First-principles data

According to DFT-HSE06, a neutral Rb antisite on the Cs site in cesium rubidium gallium fluoride (Cs2RbGaF6) (Fm-3m, cubic) (40-atom supercell) has a calculated maximum bandgap in the neighbourhood of the Fermi energy of 8.416 eV and a calculated energy gap between occupied and unoccupied states of 8.416 eV.

At the vdW-DF-C09 level, Mn-site Ge (4-fold site) in cubic quadruple perovskite LaMn7O12 (substituted fraction x = 1/14) (remark: doubtful: it includes the strain energy of another functional's geometry) shows a ΔE_sub of 2.10 eV.

At the optB88-vdW level, a neutral Ti vacancy in Ti2Cl3Br3 (P-62m) (24-atom cell, from the pure elements) shows a ΔE_f of 2.48 eV.

According to vdW-DF3-opt2, Ta2Ti3Pt3 (Cmmm) (remark: doubtful: it includes the strain energy of another functional's geometry) has an enthalpy of formation of -0.62 eV atom⁻¹.